Crystal, Symmetry, Case, Method, Formation enthalpy [eV/atom], lab value
HfZrBr4F2, P2/m, -, r2SCAN+rVV10, -2.31, -
AgInP2Se6, P-31c, -, GGA-PBE, -0.24, -
TaCrReB6, P3m1, no spin, r²SCAN, -0.46, -
FeSb2, Pnnm, -, r²SCAN, 0.07, "formation enthalpy = -15.1 kJ/mol, or -0.0522 eV/atom (298 K)"
Ti3Pd3AlSi2, P-62m, -, r²SCAN, -0.79, -
CaSc4Si3, Cmcm, -, GGA-PBE, -0.65, -
Mn4Ni2RhPd, I4/mmm, -, r²SCAN, -0.37, -
PbS2O7, C2/c, -, GGA-PBE, -1.31, -